FeRu [Pm-3m, No. 221] / r2SCAN+rVV10 / total magnetic moment per atom 1.97 μ_B/atom
AgFeO2 [Cmcm, No. 63] / vdW-DF-C09 / total magnetic moment per atom 0.00 μ_B/atom
CoAl [R-3m, No. 166], magnetic moments reversed on every other (10-11) plane / DFT-PBE / total magnetic moment per atom 0.00 μ_B/atom
LiTiCo6C2 [P4/mmm] / DFT-PBEsol / total magnetic moment per atom 0.11 μ_B/atom